First-principles data

* L12 TiPd3, +2% biaxial strain in the (001) plane, other dimensions held: DFT-HSE06 computed VBM–CBM gap 0.00 eV
* RbMgTlF4 in I4mm, +2.4% biaxial strain in the (001) plane: DFT (LDA) computed VBM–CBM gap 4.08 eV
* Ca2Cu4Te3Se in Cm: DFT (LDA) computed VBM–CBM gap 0.61 eV
* BaPd2P4 in I4/mmm, on the lattice of BaNi2P4: DFT-PBEsol computed VBM–CBM gap 0.00 eV